Simulation summary

Task: estimate the r2SCAN result for Cu replacing Si (Cu_Si) (site 1 of 2) in monoclinic silicon(IV) oxide (space group #15) (1 out of 12).
Answer: substitutional energy 10.8 eV